InGa<sub>3</sub>Al<sub>2</sub>P<sub>6</sub> [Pm, monoclinic], +0.5% uniaxial strain along [010] / DFT (PBE) / maximum distance from In to its first-shell neighbors: 2.558 Å / average transverse strain: -0.117 %
ordered In<sub>0.75</sub>Ga<sub>0.25</sub>As [Amm2, orthorhombic], at 6 GPa / DFT (PBE) / maximum distance from In to its first-shell neighbors: 2.611 Å / ΔV/V<sub>0</sub>: -9.049 %
InB<sub>2</sub>N<sub>3</sub> [Cmc2<sub>1</sub>, orthorhombic] / DFT (PBEsol) / maximum distance from In to its first-shell neighbors: 2.329 Å
ordered Sc<sub>0.5</sub>In<sub>0.25</sub>Al<sub>0.25</sub>N [C2/m, monoclinic], +1.6% uniaxial strain along [100] / DFT (PBE) / maximum distance from In to its first-shell neighbors: 2.323 Å / average transverse strain: -0.288 %
In3AlNSb3 [Pmm2], -0.5% biaxial strain in the (001) plane / DFT (PBE) / maximum distance from In to its first-shell neighbors: 2.827 Å / lattice strain perpendicular to the (001) planes: 0.626 %
In<sub>2</sub>AlN<sub>3</sub> [Cmc2<sub>1</sub>, orthorhombic] / DFT (PBEsol) / maximum distance from In to its first-shell neighbors: 2.182 Å
ordered InBr<sub>0.25</sub>Cl<sub>0.25</sub>I<sub>0.5</sub> [Cm, monoclinic], at 0.5 GPa / DFT (PBEsol) / maximum distance from In to its first-shell neighbors: 3.711 Å / ΔV/V<sub>0</sub>: -2.224 %
In<sub>4</sub>NPAs<sub>2</sub> [Cm, monoclinic], +2% biaxial strain in the (001) plane / DFT (PBE) / maximum distance from In to its first-shell neighbors: 2.743 Å / lattice strain perpendicular to the (001) planes: -2.024 %
ordered InSe<sub>0.125</sub>S<sub>0.5</sub>Te<sub>0.375</sub> [Cmm2, orthorhombic], -1.5% uniaxial strain along [001] / DFT (PBEsol) / maximum distance from In to its first-shell neighbors: 4.226 Å / average transverse strain: 0.326 %
AgZn<sub>2</sub>InSe<sub>4</sub> [Pm, monoclinic], -3.6% biaxial strain in the (001) plane / DFT-LDA / maximum distance from In to its first-shell neighbors: 2.591 Å / lattice strain perpendicular to the (001) planes: 4.166 %
ordered In<sub>0.5</sub>Sc<sub>0.5</sub>N [Pna2<sub>1</sub>, orthorhombic] / DFT (PBEsol) / maximum distance from In to its first-shell neighbors: 2.178 Å
InAuO [Cmme] / r2SCAN meta-GGA / maximum distance from In to its first-shell neighbors: 2.349 Å